DFT results

| Formula | Symmetry | System | Theory | Remark | Result |
|---|---|---|---|---|---|
| HfO4Si | I41/amd, #141 | B–Si defect pair (B_Si–Si_Hf), charge 0, spin 1/2, about C1 symmetry, nucleus: Si with 5 O at 1.68 to 1.86 Å, part of the defect, 1.68 Å from the atom with the most spin | PBEsol on HSE06 geometries | a lower, rearranged state exists | net spin on the atom (in its Voronoi cell) -0.003 electrons |
| cubic diamond (C) | - | B–C defect pair (B_C–C_i), charge 0, spin 1/2, about Cs symmetry, nucleus: C with 2 C at 1.25 to 1.35 Å and 1 B at 1.54 Å, part of the defect and with the most spin | r²SCAN on HSE06 geometries | - | net spin on the atom (in its Voronoi cell) 0.665 electrons |
| hexagonal La2O3 | - | Sr–vacancy defect pair (Sr_La–V_O), charge 0, spin 1/2, on the O site with 6 La at a mean 2.73 Å, about Cs symmetry, nucleus: La with 6 O at 2.30 to 2.76 Å, 3.93 Å from the atom with the most spin, mean of 2 alike | PBEsol on HSE06 geometries | - | net spin on the atom (in its Voronoi cell) 0.129 electrons |
| alpha-quartz GeO2 | P3121 | Hf on Ge's site next to Hf on Ge's site, charge +1, spin 1/2, about C1 symmetry, nucleus: Hf with 5 O at 1.92 to 2.28 Å, part of the defect, 2.13 Å from the atom with the most spin | HSE06 hybrid DFT | a lower, rearranged state exists | net spin on the atom (in its Voronoi cell) -0.022 electrons; net s spin on the atom (in its PAW sphere) -0.001 electrons; net p spin on the atom (in its PAW sphere) -0.001 electrons; net d spin on the atom (in its PAW sphere) -0.023 electrons |
| tetragonal SrTiO3 | I4/mcm | Ru on Ti's site, charge +2, spin 1, about C1 symmetry, nucleus: O with 1 Ru at 1.87 Å, 1 Ti at 2.12 Å and 3 Sr at 2.71 to 2.81 Å, 1.87 Å from the atom with the most spin | r²SCAN on HSE06 geometries | some of the distortion may be the host's own | net spin on the atom (in its Voronoi cell) 0.087 electrons |
| c-BN | - | C–H defect pair (C_N–H_i), charge -1, spin 1/2, about Cs symmetry, nucleus: N with 1 H at 1.04 Å and 3 B at 1.53 Å, 2.38 Å from the atom with the most spin | r²SCAN on HSE06 geometries | this charge is never the stable one | net spin on the atom (in its Voronoi cell) 0.060 electrons |
| 4H-SiC | P63mc | interstitial Rh, 4H polytype, charge +2, spin 1/2, about Cs symmetry, nucleus: Si with 4 C at 1.86 to 1.88 Å, 4.05 Å from the atom with the most spin | HSE06 hybrid DFT | - | net spin on the atom (in its Voronoi cell) 0.036 electrons; net s spin on the atom (in its PAW sphere) 0.007 electrons; net p spin on the atom (in its PAW sphere) 0.022 electrons; net d spin on the atom (in its PAW sphere) 0.002 electrons |
| diamond cubic Si | Fd-3m | Au on Si's site next to Ge on Si's site, charge 0, spin 3/2, about C3v symmetry, nucleus: Si with 4 Si at 2.34 to 2.36 Å, 3.87 Å from the atom with the most spin, mean of 6 alike | r²SCAN on HSE06 geometries | the ground state is unsure | net spin on the atom (in its Voronoi cell) 0.038 electrons |
| wurtzite GaN | P63mc, #186 | Fe–F defect pair (Fe_Ga–F_i), charge -1, spin 5/2, about Cs symmetry, nucleus: Fe with 1 F at 1.95 Å and 4 N at 1.98 to 2.06 Å, part of the defect and with the most spin | HSE06 hybrid DFT | - | net spin on the atom (in its Voronoi cell) 4.163 electrons; net s spin on the atom (in its PAW sphere) 0.015 electrons; net p spin on the atom (in its PAW sphere) 0.061 electrons; net d spin on the atom (in its PAW sphere) 4.008 electrons |
| m-HfO2 | - | La–Sn defect pair (La_Hf–Sn_Hf), charge 0, spin 1/2, about C1 symmetry, nucleus: Hf with 7 O at 2.00 to 2.34 Å, 2.17 Å from the atom with the most spin | PBEsol on HSE06 geometries | - | net spin on the atom (in its Voronoi cell) -0.010 electrons |
| ordered Hf0.5Zr0.5O2 | Pc, #7 | Si–Ta defect pair (Si_Hf–Ta_Hf), polar orthorhombic phase, Hf and Zr in alternate (001) planes, charge 0, spin 1/2, about C1 symmetry, nucleus: Zr with 7 O at 2.06 to 2.26 Å, 3.35 Å from the atom with the most spin | PBEsol on HSE06 geometries | this charge is never the stable one | net spin on the atom (in its Voronoi cell) 0.044 electrons |
| cubic Y2O3 | Ia-3 | N on O's site next to N on O's site, charge +1, spin 1/2, about C2 symmetry, nucleus: Y with 5 O at 2.23 to 2.30 Å and 1 N at 2.46 Å, 2.46 Å from the atom with the most spin, mean of 4 alike | PBEsol on HSE06 geometries | - | net spin on the atom (in its Voronoi cell) 0.026 electrons |
| GaInO4Zn | P2/m, #10 | W–Zn defect pair (W_In–Zn_Ga), Ga and Zn ordered in rows, charge +1, spin 1/2, on the In site with 6 O at a mean 2.19 Å, about C1 symmetry, nucleus: W with 6 O at 1.87 to 2.07 Å, part of the defect and with the most spin | r²SCAN on HSE06 geometries | - | net spin on the atom (in its Voronoi cell) 0.744 electrons |
| Si2N2O | Cmc21 | Bi on Si's site, charge 0, spin 1/2, about C1 symmetry, nucleus: Si with 1 O at 1.63 Å and 3 N at 1.72 to 1.73 Å, 1.63 Å from the atom with the most spin | HSE06 hybrid DFT | - | net spin on the atom (in its Voronoi cell) -0.004 electrons; net s spin on the atom (in its PAW sphere) -0.002 electrons; net p spin on the atom (in its PAW sphere) -0.002 electrons; net d spin on the atom (in its PAW sphere) 0.001 electrons |
| ZB AsGa | - | As–O defect pair (As_Ga–O_As), charge 0, spin 1/2, about C3v symmetry, nucleus: Ga with 1 O at 1.98 Å and 3 As at 2.45 to 2.51 Å, 3.82 Å from the atom with the most spin, mean of 3 alike | HSE06 hybrid DFT | this charge is never the stable one; the cell is far too small for this state | net spin on the atom (in its Voronoi cell) 0.057 electrons; net s spin on the atom (in its PAW sphere) 0.026 electrons; net p spin on the atom (in its PAW sphere) 0.017 electrons; net d spin on the atom (in its PAW sphere) 0.001 electrons |
| rutile (O2Ti) | - | Pt substituting for Ti, charge +1, spin 1/2, about C1 symmetry, nucleus: Pt with 6 O at 1.90 to 1.99 Å, part of the defect, 1.9 Å from the atom with the most spin | r²SCAN on HSE06 geometries | - | net spin on the atom (in its Voronoi cell) 0.310 electrons |